Co4CuGa9Ge2 (001) surface [P2, No. 3], ISPIN = 1 by r2SCAN+rVV10 => surface formation energy 1.34 J/m^2
Tb4Zr2N5 [R-3m, No. 166], O as a dilute alloying solute by DFT (r2SCAN) => solution energy of O on the N site -7.26 eV, ΔH_sol(O on N site) at saturation -0.33 eV, volume change per O atom substituting for N -2.4 Å^3
Pd17Tl7 (001) surface [P4/mmm, No. 123] by DFT (r2SCAN) (remark: on the Pd side of (001), next to Pd) => dissociative adsorption barrier of gas-phase H2O (r2SCAN) 0.37 eV, DFT-r2SCAN reaction barrier for H2O dissociation from the adsorbed molecular precursor 0.77 eV, TS energy for H2O bond scission calculated with the r2SCAN meta-GGA 0.37 eV, r2SCAN energy of H2O fragments coadsorbed on neighboring sites -0.11 eV
Y7Co6Al5 [C2/m, No. 12], neutral Y-site vacancy by DFT (r2SCAN) => change in net magnetic moment per vacancy 0.23 Bohr magnetons